Calculated properties

monoclinic tungsten trioxide (WO₃) (P2₁/c, #14), Mnᵢ defect; r²SCAN (remark: a lower state may be missing); local magnetic moment on the Mn atom in charge state +2, within its PAW sphere: 4.54 μ_B
Zn4SeS3 (P-43m), interstitial Mn, an ordered alloy; r²SCAN (remark: a lower state may be missing); local magnetic moment on the Mn atom in charge state 0, within its PAW sphere: 3.12 μ_B; local magnetic moment on the Mn atom in charge state -1, within its PAW sphere: 3.73 μ_B